First-principles data

## amorphous HfO2 with 6.7 OH per nm², reaction [CHO2]* + Hf(NMe2)4 → NMe2* + [CHO2]Hf(NMe2)3* (Hf(NMe2)4 = tetrakis(dimethylamido)hafnium) at a full inhibitor layer of HCOOH (bound by HCOOH + OH* → CHO2* + H2O; 6.7 per nm²), less one molecule per cell,, 1.19 nm² cell, gas at 10 Pa
transition-state theory on ωB97M-V//r2SCAN+rVV10 results
remark: not checked against measurements; from a constrained structure, not a true saddle; one patch of a glass that a learned potential made; the product can fall back, so it assumes a further step that takes 1 s; with estimated vibrations
log10(r_net / s⁻¹) per site at 250 °C, competing reactions neglected: -4.8
log10(r_net / s⁻¹) per site at 350 °C, competing reactions neglected: -7.4

## clean (100)-oriented TiN surface, reaction [C4H11O3Si]* + Mo(CO)6 → [C4H11O3Si]Mo(CO)5* + CO at a full inhibitor layer of butyltrihydroxysilane (bound by Si(nBu)(OH)3 → SiC4H11O3* + ½ H2; 5.6 per nm²), 1.78 nm² periodic slab, gas held at 10 Pa
transition-state theory on r2SCAN+rVV10 results
remark: not checked against measurements; from a constrained structure, not a true saddle; the final products' energy is unknown; with estimated vibrations
log10(r_net / s⁻¹) per site at 150 °C, competing reactions neglected: -75.1
log10(r_net / s⁻¹) per site at 250 °C, competing reactions neglected: -61.1
log10(r_net / s⁻¹) per site at 350 °C, competing reactions neglected: -51.6

## a-SiO₂ slab with 4.1 surface OH per nm², reaction [C8H17O3P]H* + MoO2Cl2 → [C8H17O3P]MoO2Cl* + HCl at a full inhibitor layer of octylphosphonic acid (bound by OctPO3H2 + OH* → PC8H18O3* + H2O; 4.1 per nm²), 1.45 nm² periodic slab, gas held at 10 Pa
transition-state theory on rev-vdW-DF2//r2SCAN+rVV10 results
remark: not checked against measurements; a chelated product may be lower; an unconfirmed saddle; one patch of a glass that a learned potential made; the separated products may be too high; the slab has a lower form; with estimated vibrations
log10(r_net / s⁻¹) per site at 250 °C, competing reactions neglected: -7.0
log10(r_net / s⁻¹) per site at 400 °C, competing reactions neglected: -5.5
log10(r_net / s⁻¹) per site at 550 °C, competing reactions neglected: -4.6

## bare W(110), reaction Hf(NMe2)4 → C8H23HfN4* + H* (by C-H scission; Hf(NMe2)4 = tetrakis(dimethylamido)hafnium) at a full inhibitor layer of aniline (bound by aniline → C6H6N* + ½ H2; 2.7 per nm²), less one molecule per cell,, 1.48 nm² cell, gas at 10 Pa
transition-state theory on optB88-vdW//r2SCAN+rVV10 results
remark: not checked against measurements; assumes that the H is carried off; with estimated vibrations
log10(r_net / s⁻¹) per site at 150 °C, competing reactions neglected: -1.2
log10(r_net / s⁻¹) per site at 250 °C, competing reactions neglected: -2.3
log10(r_net / s⁻¹) per site at 350 °C, competing reactions neglected: -2.9